Simulation summary

Crystal	Space group	Method	Logarithmically averaged phonon energy ħω_log [meV]	λ × mean-squared phonon energy [meV²]
tetragonal ZnRh2B2	I4/mmm, tetragonal	DFT (PBEsol)	24.0	249